First-principles data

SrCu2Ga (R-3m), -0.5% uniaxial strain along [0001] | GGA-PBEsol | density of states within about 0.2 eV of the Fermi level: 0.485 states/eV per atom | mean Fermi velocity: 6.156 10⁵ m/s | energy relative to the unstrained cell: 0.171 meV/atom | uniaxial stress, positive in tension: -0.437 GPa